Calculated properties

GaN (gallium mononitride) (space group P63/mmc); DFT-LDA; electron effective mass m*: 0.20 m0 [experiment: GaN (phase not stated): electron mass 0.2 m_e (isotropic, conduction band minimum)]
RbMgLaMoO6 (space group F-43m); DFT-LDA; electron effective mass m*: 1.01 m0